compound, symmetry, method, result
CoFeS2, "Aem2, #39", r2SCAN+rVV10, field gradient Vzz (Co) 4.29 ×10²¹ V/m²; field gradient's asymmetry (Co) 0.19; quadrupole coupling size (Co) 43.6 MHz; highest NQR line (Co) 9.31 MHz; field gradient Vzz (Fe) 4.31 ×10²¹ V/m²; field gradient's asymmetry (Fe) 0.71
henmilite (Ca2Cu[B(OH)4]2(OH)4), -, r2SCAN+U, field gradient Vzz (Ca) -0.94 ×10²¹ V/m²; field gradient's asymmetry (Ca) 0.89; quadrupole coupling size (Ca) 0.928 MHz; highest NQR line (Ca) 0.182 MHz; field gradient Vzz (Cu) -7.02 ×10²¹ V/m²; field gradient's asymmetry (Cu) 0.12
C6H4Cl2CuN2S, "P2_1/m, #11", r2SCAN+rVV10, field gradient Vzz (Cl) 12.3 ×10²¹ V/m²; field gradient's asymmetry (Cl) 0.46; quadrupole coupling size (Cl) 24.3 MHz; highest NQR line (Cl) 12.6 MHz
CuSnVS4, "Imma, #74", r2SCAN, field gradient Vzz (V) -6.85 ×10²¹ V/m²; field gradient's asymmetry (V) 0.47; quadrupole coupling size (V) 8.62 MHz; highest NQR line (V) 1.80 MHz